Computed values

Task: estimate the r2SCAN meta-GGA result for Ag substituting for Al at the Σ3 (112)[1-10] symmetric tilt grain boundary in CsCl-type NiAl (substituting on the most compressed Al site, one solute atom per 0.80 nm²) (remark: not checked against measurements).
Answer: bulk-to-segregation-site energy difference for the solute, substitutional in bulk NiAl as reference (negative = exothermic segregation) 0.01 eV